Calculated properties

Neutral hydrogen at an interstitial site in Ti$_3$TaC$_2$N$_2$ (space group R$\bar{3}$m) (32 atoms/cell) was studied in PBEsol, where its density of states within about 0.4 eV of the Fermi energy equals 0.345 states/eV per atom.
A two-dimensional (2D) nanosheet of PtSSe (space group P$\bar{3}$m1) (2 monolayers) was studied in LDA (remark: doubtful), where its ionisation energy equals 6.11 eV.
Within SCAN+rVV10, RhIrPt$_2$ (space group F222) is found to have a mean atomic volume of 14.1 Å3/atom.
SrCuCo2F8 (space group Cmmm) was studied in PBEsol, where its calculated band-gap energy equals 0.00 eV.